Calculated properties

With r2SCAN ΔSCF on r2SCAN+rVV10 geometries, we obtain for a Cl atom (bonded to O and Zn of the surface; accepting an H bond from O) of reacted Cl2 (split into Cl (on Zn) and Cl (on O and Zn)) on hydroxylated wurtzite ZnO(0001), with 5.6 bridging OH per nm² (coverage 0.92 per nm²) (remark: not checked against measurements; the slab has an unscreened polarization field; other products may be lower) a ΔBE_initial(Cl 2p3/2) vs Cl bonded to Cl in gas-phase Cl2 of -1.78 eV.
Calculations on niobium(IV) carbide in #225 (tensile axis ∥ [110], all other σ_ij = 0) with r2SCAN (remark: past the first instability in r2SCAN) yield a transverse strain along [001] at 25% tensile strain of -4.0 %, a transverse strain along [001] at 27.5% tensile strain of -4.3 %, a transverse strain along [001] at 30% tensile strain of -4.6 %, a transverse strain along [001] at 32.5% tensile strain of -4.9 %, a transverse strain along [001] at 35% tensile strain of -5.2 % and a transverse strain along [001] at 37.5% tensile strain of -5.5 %.
Calculations on the reaction PH3(g) → PH2* + H* (dissociative adsorption) at the two atoms of one dimer (bare As and bare As) on clean AlAs(001)-c(4×4)β (middle dimer of its block, 1.28 nm² cell) with HSE06-D3(BJ)//r2SCAN+rVV10 (remark: not checked against measurements) yield an energy of adsorption of the unreacted species (exothermic taken as negative) of -0.36 eV.
With r2SCAN+rVV10, we obtain for a shorted capacitor of wurtzite AlN (0001) between Ti-ended TiN(111) electrodes (8 cation planes thick, rock-salt TiN strained to fit the film, abrupt single-domain model, with 1/3 N added for each outermost cation at its top interface, polarized away from the top interface, at the interface that the polarization points away from) (remark: not checked against measurements) an areal density of N(film)–Ti(electrode) contacts of 24.0 per nm², a d_min(N_film–Ti_electrode) of 1.85 angstrom, a mean interfacial bond length between film N and electrode Ti of 1.94 angstrom, an areal density of Al(film)–Ti(electrode) contacts of 36.0 per nm², a d_min(Al_film–Ti_electrode) of 3.02 angstrom and a mean interfacial bond length between film Al and electrode Ti of 3.13 angstrom.
Calculations on the decomposition of surface-bound SiH2Cl2 to surface-bound SiH2Cl and Cl on Si-terminated NbSi2(10-12) bearing an Cl precoverage of 9.1 per nm² (surface cell area 1.53 nm²) with harmonic transition-state theory on optB88-vdW//rev-vdW-DF2 (remark: the same calculation in rev-vdW-DF2 missed its lab check on clean surfaces' barriers; the surface itself rearranges; the layer rearranges into a lower form than its reference; an adsorbed state may be short-lived; it may split as it lands; the layer has a lower arrangement that the search missed; counts from the reactant's rearranged layer; the top may be too high, as its layer is in a higher form than the reactant's; the search may have missed a lower arrangement of the layer; may include a further rebuilding of the surface; only an estimate, as no saddle converged) yield a log10(k_f/s⁻¹) at 200 °C of -9.8, a log10(k_f/s⁻¹) at 300 °C of -6.3 and a log10(k_f/s⁻¹) at 400 °C of -3.9.
With HSE06 on r2SCAN geometries, we obtain for an O atom (bonded to 2 Ga and 1 Zn; 3.91 Å from the defect) at interstitial H (charge -1; as H on metal; nearest metals Zn at 1.6 Å, In at 1.9 Å, In at 2.8 Å, Ga at 3.1 Å and In at 3.4 Å) in amorphous InGaZnO_x (In/Ga/Zn molar ratio 3/2/1) (remark: such values missed their lab check; a learned potential made the glass; usually not the lowest form at this charge; includes a lasting rearrangement of the glass; the sign means little, as η is near 1) a ¹⁷O quadrupolar coupling constant C_Q of 4.97 MHz.
Calculations on the Li-N pair (Li_Zn–N_O) in indium gallium zinc oxide in #10 (cation-ordered structure, O site coordinated by 2 Ga + 2 Zn, average distance 1.99 Å, total magnetic moment 1 μB for q = +3 and 2 μB for q = +2, metastable configuration for q = +2) with HISS (remark: one charge is never the lowest (negative U); this method missed its lab check) yield an E(3+/2+) - E_VBM of 3.15 eV and an E_CBM - E(3+/2+) of 0.90 eV.
With harmonic transition-state theory on rev-vdW-DF2, we obtain for the reaction Ir(CH2CHCHCH2)(Cp)* + O* → Ir(CH2CHCHCH2)* + cyclo[CH(O)CHCHCHCH]* on Ir(211) precovered with 7.7 O per nm² (1.82 nm² cell) (remark: this method missed its lab check on clean surfaces' barriers; the path's real top is probably higher; only an estimate, as no saddle converged; may be too fast, as any rise to the separated fragments isn't counted) a log10 of the forward rate constant in s⁻¹ at 200 °C, per site at unit coverages of -17.9, a log10 of the forward rate constant in s⁻¹ at 300 °C, per site at unit coverages of -12.4 and a log10 of the forward rate constant in s⁻¹ at 400 °C, per site at unit coverages of -8.5.
With r2SCAN, we obtain for an In atom (bonded to 6 O and 1 H; to 6 O without the defect; 2.43 Å from the defect) at interstitial H (charge -1; as H on metal; nearest metals In at 1.9 Å, In at 1.9 Å, In at 2.4 Å, In at 3.1 Å and In at 3.2 Å) in amorphous ternary oxide containing indium and gallium in a mole ratio of 3 to 1 (remark: such values missed their lab check, which had only other elements; a learned potential made the glass; usually not the lowest form at this charge; the sign means little, as η is near 1) a ¹¹⁵In NQCC (C_Q) of -224 MHz and an asymmetry parameter of the nuclear quadrupole interaction of 0.97.
Calculations on SiH2I adsorbate on RuSi(110) in the CsCl structure, terminated by both Ru and Si, carrying 14.4 preadsorbed Si per nm² (surface cell area 0.97 nm²) with optB88-vdW//rev-vdW-DF2 (remark: the same calculation in rev-vdW-DF2 missed its lab check on clean surfaces; the surface itself rearranges) yield a formation energy w.r.t. SiH4(g) + HI(g) + H2(g) of -1.45 eV and a change in E_ads with respect to the pristine surface (positive = less strongly bound) of 0.81 eV.
With r2SCAN+rVV10, we obtain for the band of the antisymmetric C-H stretch of CH3 bonded to Al and Ru (one mode per cell) at the reacting site after the step AlMe3 → AlMe2* + Me* on Ru(0001) with no preadsorbed species (cell area 1.0 nm²) (remark: the product may have lower forms) a mean bond distance of the stretching bonds of 1.100 angstrom and an interatomic force constant along the bond axis, from the Cartesian Hessian of 28.8 eV/Å².
With binary-encounter-Bethe (BEB) theory on G0W0 levels//ωB97X-D3(BJ), we obtain for gaseous AsEt2 (name: diethylarsenic) (remark: this method missed its lab check) a maximum total electron-impact ionization cross section of 16.8 Å².
Calculations on a surface N atom (bonded to 2 Si, and to Si of the adsorbate; level with the adsorbate-free surface's top heavy atom; one of 2 alike) beside reacted SiCl4 (split into Cl2Si (on N) and 2 × Cl (on Si)) on pristine (10-10) facet of β-phase Si3N4 (adsorbed at a surface density of 0.76 × 10¹⁴ per cm²) with r2SCAN ΔSCF on r2SCAN+rVV10 geometries (remark: its lab check passed, but had no case like this; other products may be lower) yield a N 1s binding energy (referenced to the vacuum level of the adsorbate-free surface, calibrated to one measured line) of 403.45 eV, a ΔBE(N 1s) vs. the substrate peak of -0.07 eV, a N 1s BE shift from the substrate line (initial-state part only) of -0.14 eV and a screening component of the substrate-referenced nitrogen 1s binding-energy shift of 0.07 eV.
With PBE0-D3(BJ)/SMD//B3LYP-D4 with no outer waters, we obtain for the reaction [As(H3SiO4)(OH)2] + H4SiO4 ⇌ [As(H3SiO4)2(OH)] + H2O in aqueous solution (ligand, in any protonation state: silicate) (remark: not checked against measurements, and ωB97M-V/SMD's mean absolute error on binding constants is 9.3 log units) a decadic logarithm of K_eq at 25 °C of -0.7.
Calculations on C on O's site with added H near the interface of amorphous Al2O3 on amorphous InGaZnO4 (0.1 Å into the amorphous InGaZnO4 from interface 2) with HISS (remark: one site in one model; a metastable level in HSE06; the glass itself may hold the carrier; the passivant doesn't stay bonded at the defect; its depth differs with its charge; the same calculation in HSE06 missed its lab check) yield a +1/0 CTL referenced to the VBM of amorphous InGaZnO4 of 3.51 eV.
With PBEsol, we obtain for amorphous Zr3Al (melt-quenched) (remark: a learned potential made the glass) an Al–Al distance of closest approach of 2.52 angstrom, a separation of the closest Al–Zr pair of 2.68 angstrom and a Zr–Zr distance of closest approach of 2.57 angstrom.
With rev-vdW-DF2, we obtain for the Al(C2H5)3* → Al(C2H5)2* + C2H5* step on a mixed Al/Ni-terminated NiAl(110) slab carrying 2.1 co-adsorbed PF3 per nm² (surface cell area 0.94 nm²) a TS Al···C distance (bond cleavage) of 2.81 angstrom, a TS imaginary mode frequency with a frozen slab (absolute value) of 21 1/cm, a net Bader charge on the adsorbate in the activated complex of -0.03 e and a zero-point energy correction to the forward activation energy of -0.03 eV.
With rev-vdW-DF2, we obtain for Hf on one Ti site 4.2 Å below the TiN(100) surface a height of the hafnium atom over the uppermost atoms of the pristine surface of -4.25 angstrom, a Δr(Hf) relative to the lattice site of 0.00 angstrom, a Hf–N nearest-neighbour distance of 2.15 angstrom, a Hf–Ti nearest-neighbour distance of 3.00 angstrom, an AIM atomic charge q_Hf of 1.98 e and a maximum host-atom displacement of 0.07 angstrom.
Calculations on a C atom (bonded to 3 H and N; one of 8 alike) of intact adsorbed Sn(NMe2)4 on monoclinic HfO2(-111) hydroxylated to 2.3 bridged and 2.3 terminal OH groups/nm² (adsorbed at a surface density of 0.76 × 10¹⁴ per cm²) with PBEsol ΔSCF on r2SCAN+rVV10 geometries (remark: its lab check passed, but had no case like this; at best metastable, as a reacted form is lower) yield a C 1s binding energy (referenced to the vacuum level of the adsorbate-free surface, calibrated to one measured line) of 290.38 eV.
Calculations on the band of the bend of CH bonded to two C and two W (mixed with the bend of CH bonded to two C and W; the highest in wavenumber of 5 such; 2 modes per cell) at the reacting site after the step RuCp2 → Ru(C5H5)* + C5H5* on W(110) with no preadsorbed species (cell area 1.1 nm²) with r2SCAN+rVV10 (remark: such values missed their lab check in r2SCAN+rVV10; the product may have lower forms) yield an intensity-weighted average harmonic wavenumber of 1300 1/cm and a harmonic frequency with H replaced by D of 1138 1/cm.
Calculations on the reaction O(surface) + 2 HF(g) → 2 F(surface) + H2O(g) on clean rutile SnO2(110) surface after O → 2 F exchange at 2.3 O sites per nm² (1.29 nm² surface cell) with r2SCAN+rVV10 (remark: not checked against measurements; sensitive to the slab's thickness) yield a ΔE_r averaged over coverage from 0 to this value of -2.15 eV and an average ΔE of reaction over the coverage range from 1.6 per nm² to the present coverage of -1.98 eV.
Calculations on the reaction Se-Se + H2O → Se-OH + H-Se of one molecule with one Se-Se bond in a-As2Se3 (at one 2.36 Å bond picked for a low product, with the attacked Se bonded to 1 Se and 1 As, and the leaving Se to 1 Se and 1 As at an angle of 108° to the bond) with r2SCAN+rVV10 (remark: a learned potential made the glass) yield a change in zero-point energy on forming the prereaction complex from the gas-phase molecule and the empty glass of 0.05 eV and a zero-point contribution to the energy of reaction (referenced to the isolated molecule and pristine glass) of -0.02 eV.
With HSE06-D3(BJ) on r2SCAN+rVV10 geometries, we obtain for one N guest atom on free-standing monolayer 1H-MoS2 in which one S of the top face is swapped for O (site reached from the underside) a net magnetic moment of 1 μB and a theoretical zone-center energy gap in a periodic sheet of 81 atoms of 1.34 eV.
Calculations on free-standing TiO2 in the rutile structure (P42/mnm, (110) slab, thickness = 6 cation layers) (2×1 cell, bare, 1 Zn on Ti sites and 1 O vacancy per 38 Å² cell, dopants in the middle layers) with r2SCAN+rVV10 (remark: not checked against measurements; the k-mesh can miss a band edge) yield an ionisation energy I measured to the upper of the slab's two vacuum levels of 7.75 eV, an IE (lower-E_vac face) of 7.45 eV, a depth of the conduction band minimum below the higher of the two surface vacuum levels of 5.58 eV, an E_EA on the low-vacuum-level side of the slab of 5.28 eV and a theoretical band-gap energy (counting any surface states) of 2.17 eV.